DFT results

Compound  Symmetry  System  Theory  Remark  Equilibrium activation energy for diffusion by the Ta vacancy mechanism, relative to its most stable site (Ta-rich limit) [eV]  Equilibrium activation energy Q for diffusion via Ta vacancies in the N-rich limit, measured from its lowest-energy site [eV]
NTa  P-62m  Co impurity, element-rich limits at μ_i = μ_i(pure element) or where a vacancy formation energy reaches zero, other compounds neglected  DFT (r2SCAN)  this method missed its lab check; may not be converged with the cell's size; this route is in doubt  6.56  3.86